First-principles data

With DD-PBE0 on HSE06 geometries, we obtain for the beryllium-aluminum pair (BeGa–AlGa) in gallium nitride (charge 0, spin 1/2, about Cs symmetry, nucleus: Ga with 4 N at 1.94 to 1.95 Å, 4.39 Å from the atom with the most spin, mean of 2 alike) (remark: the isotropic part lacks core polarization) an A_iso(⁶⁹Ga) of -7.15 MHz and a Ga-69 dipolar hyperfine constant A_dip (A∥ = A_iso + 2A_dip) of 0.81 MHz.
Calculations on gallium-site iridium (IrGa) in monoclinic gallium oxide (charge +2, spin 1, on the Ga site with 6 O at a mean 2.00 Å, about Cs symmetry, nucleus: Ga with 4 O at 1.81 to 1.94 Å, 3.39 Å from the atom with the most spin) with r²SCAN on HSE06 geometries (remark: the isotropic part lacks core polarization; in a test radical the isotropic part was over 25% off the all-electron value) yield an A_iso(⁶⁹Ga) of 7.83 MHz and a Ga-69 dipolar hyperfine constant A_dip (A∥ = A_iso + 2A_dip) of 2.00 MHz.